| compound | symmetry | case | theory | remark | result |
|---|---|---|---|---|---|
| NaI(100) (Fm$\bar{3}$m)/SnF$_3$(100) (Fm$\bar{3}$m) interface | - | - | r2SCAN+rVV10 | - | work per unit area to separate the interface into two free surfaces 0.342 J/m²; closest atomic contact across the interface 2.26 Å; interface dipole barrier -0.0685 eV |
| Fm-3m NaI(100) on F-43m YPtSb(100), fit 2 | - | - | r2SCAN+rVV10 with HSE06 band edges | - | VBO (NaI relative to YPtSb) -3.51 eV; CBO (NaI relative to YPtSb) 0.313 eV |
| GaN(10$\bar{1}$0) (P6$_3$mc)/YScO$_3$(110) (Pnma) interface | - | - | r2SCAN+rVV10 with HSE06 band edges | - | VBO (GaN relative to YScO$_3$) 1.63 eV; CBO (GaN relative to YScO$_3$) -1.47 eV |
| Hf contact to ZnS(001) | - | - | r2SCAN with HSE06 band edges | this method failed a lab check: a barrier's change between two contacts on one III–V crystal; this method failed a lab check: a barrier's change between two nitrides or other such compounds on Si or Ge | n-SBH 1.15 eV; p-SBH 2.21 eV |
| Ni$_3$N(10$\bar{1}$1) (P6$_3$22) contact on InN(10$\bar{1}$0) (P6$_3$mc) | - | - | r2SCAN+rVV10 with HSE06 band edges | this method failed a lab check: a barrier's change between two metals on one substrate | n-SBH -0.509 eV; p-SBH 1.19 eV |
| Zr(0001) (P6$_3$/mmc) contact on Ga$_2$S$_3$(010) (Cc) | - | - | r2SCAN+rVV10 with HSE06 band edges | this method failed a lab check: a barrier's change between two metals on one substrate | n-SBH 1.39 eV; p-SBH 1.59 eV |
| Rh$_2$CoFe$_4$Mn | P4/nmm, tetragonal | (100)-oriented surface | r²SCAN | - | E$_{vac}$ − E$_F$ 4.6 eV |
| Co(100) (Fm$\bar{3}$m)/BaTe(100) (Fm$\bar{3}$m) interface | - | - | r2SCAN+rVV10 | - | closest atomic contact across the interface 2.90 Å; interface dipole barrier 1.68 eV |
| Ti2AlN | P4/nmm | - | r²SCAN | - | mean atomic volume 13 Å³ per atom |
| Cmcm Nb2B3(010) on R-3m CdCl2(0001) | - | - | r2SCAN+rVV10 | this method failed a lab check: work of separation | work per unit area to separate the interface into two free surfaces 1.37 J/m² |
| Li$_2$O(111) (Fm$\bar{3}$m)/RbO(013) (Immm) interface | - | - | r2SCAN+rVV10 | - | work per unit area to separate the interface into two free surfaces 0.124 J/m²; closest atomic contact across the interface 2.83 Å; interface dipole barrier 0.248 eV |
| Hf4Ir2In5 | P2/m | - | r²SCAN | - | heat of formation -0.5 eV atom⁻¹ |